* carbon interstitial (C_i) in the vicinity of the SiO2–4H-SiC(11-20) interface, at a depth of 0.9 Å in amorphous SiO2 from interface 1, first shell of 1 C + 2 Si for defect charge +2 and 1 C + 2 Si for -2: r²SCAN (remark: one site in one model; includes a wider rearrangement of the stack; the same calculation in HSE06 missed its lab check) thermodynamic transition level ε(+1/0) relative to the 4H-SiC valence band maximum 0.61 eV